| crystal | system | method | remark | Gibbs energy barrier at 25 °C (largest rise from the reactants or any minimum reached first) [kJ/mol] | log10 of the Eyring rate per bond in s⁻¹ (25 °C, 1 mol/L of etchant) |
|---|---|---|---|---|---|
| aqueous OH⁻ scission of the corner Si-C bond of Si(OH)-CH2 in the Si4(CH2)6 cage cluster (other corners H-terminated), modelling SiC | 3 further explicit waters, etchant at 1 mol/L, associative path | r2SCAN-D4/SMD//B3LYP-D4 | this method missed its lab check | 130.0 | -10.0 |